ordered MoS0.25Se0.25Te1.5 in Pm, #6; rev-vdW-DF2; arithmetic mean of the Voigt and Reuss shear moduli: 31.01 GPa; polycrystalline Young's modulus (Hill): 74.45 GPa; Poisson's ratio from the Hill-averaged bulk and shear moduli: 0.200
Sr3Sn2O7 in Cmcm, Sb substituting for Sn, 1 in 4; r2SCAN; calculated largest energy gap near the Fermi level: 2.258 eV; calculated HOMO-LUMO energy gap ΔEHL: 0.000 eV